First-principles data

Compound; Case; Theory; Remark; Quadrupole coupling C_Q of ⁷¹Ga [MHz]; Field-gradient asymmetry η
glassy InGaZnO4; "Ga atom (bonded to 4 O; 3.87 Å from the defect) at an O vacancy holding one H (charge +1; as H on metal; the missing O was bonded to 1 In, 2 Ga and 1 Zn; nearest metals Ga at 1.8 Å, Zn at 2.1 Å, In at 2.3 Å, Ga at 2.3 Å and Ga at 3.4 Å)"; DFT (r2SCAN); "such values missed their lab check; a learned potential made the glass"; 27.6; 0.49